- Ru(cymene)(tmm) adsorbed on Ru(0001) precovered with 7.5 NH per nm², 1.59 nm² cell, cymene: p-cymene, tmm: trimethylenemethane: r2SCAN+rVV10//rev-vdW-DF2 (remark: the same calculation in rev-vdW-DF2 missed its lab check on clean surfaces; the layer has a lower arrangement that the search missed; it binds differently on the clean surface) coverage-induced change in adsorption energy from the clean surface (positive if weaker) 1.09 eV
- Ir(MeCp)(chd) adsorbed on Ir(211) precovered with 7.7 NH per nm², 1.82 nm² cell, chd: 1,3-cyclohexadiene: r2SCAN+rVV10//rev-vdW-DF2 (remark: the same calculation in rev-vdW-DF2 missed its lab check on clean surfaces; an adsorbate's ring lies on the surface, and has nearly left its metal; an adsorbed state may be short-lived; it binds differently on the clean surface) coverage-induced change in adsorption energy from the clean surface (positive if weaker) 3.24 eV
- CH3 on Si-terminated C54 TiSi2(111) with preadsorbed C6H6 (1.7 nm⁻²), periodic surface cell of 1.82 square nanometres: RPBE//rev-vdW-DF2 (remark: the same calculation in rev-vdW-DF2 missed its lab check on clean surfaces; the clean surface's cell may differ in width) coverage-induced change in adsorption energy from the clean surface (positive if weaker) -0.02 eV
- atomic B on B-precovered Rh(111) (23.5 B/nm²), periodic surface cell of 1.57 square nanometres: RPBE//rev-vdW-DF2 (remark: the same calculation in rev-vdW-DF2 missed its lab check on clean surfaces; the surface itself rearranges; the layer has a lower arrangement that the search missed; the search may have missed a lower arrangement of the layer; the clean surface's cell may differ in width) coverage-induced change in adsorption energy from the clean surface (positive if weaker) -0.35 eV
- MoCl5 adsorbed on Mo(321) precovered with 7.2 CH3 per nm², 1.11 nm² cell: RPBE//rev-vdW-DF2 (remark: the same calculation in rev-vdW-DF2 missed its lab check on clean surfaces; the layer rearranges into a higher form than its reference, and a lower one may exist; an adsorbed state may be short-lived; it may split as it lands; the search may have missed a lower arrangement of the layer) coverage-induced change in adsorption energy from the clean surface (positive if weaker) 5.51 eV
- MoO2Cl2 adsorbed on Si-terminated Mo3Si(110) precovered with 3.7 N(CH3)2 per nm², 1.35 nm² cell: RPBE//rev-vdW-DF2 (remark: the same calculation in rev-vdW-DF2 missed its lab check on clean surfaces; the layer rearranges into a higher form than its reference, and a lower one may exist; it may split as it lands; the search may have missed a lower arrangement of the layer) coverage-induced change in adsorption energy from the clean surface (positive if weaker) 1.50 eV
- SiH3Cl adsorbed on Si-terminated NbSi2(10-12) precovered with 9.1 Cl per nm², 1.53 nm² cell: rev-vdW-DF2 (remark: this method missed its lab check on clean surfaces; the surface itself rearranges; the layer rearranges into a lower form than its reference; an adsorbed state may be short-lived; the layer has a lower arrangement that the search missed; the search may have missed a lower arrangement of the layer; may include a further rebuilding of the surface; it binds differently on the clean surface) coverage-induced change in adsorption energy from the clean surface (positive if weaker) 0.71 eV
- SiH4 adsorbed on Co/Si-terminated CoSi(100) precovered with 2.6 acac per nm², 1.56 nm² cell, acac: acetylacetonate: optB88-vdW//rev-vdW-DF2 (remark: the same calculation in rev-vdW-DF2 missed its lab check on clean surfaces; it may split as it lands; the clean surface's cell may differ in width) coverage-induced change in adsorption energy from the clean surface (positive if weaker) 0.09 eV
- Ni(CH2CHCH2)Cp adsorbed on Si-terminated NiSi2(111) precovered with 15.6 Ni per nm², periodic surface cell of 1.15 square nanometres: rev-vdW-DF2 (remark: this method missed its lab check on clean surfaces; it binds differently on the clean surface) coverage-induced change in adsorption energy from the clean surface (positive if weaker) -0.75 eV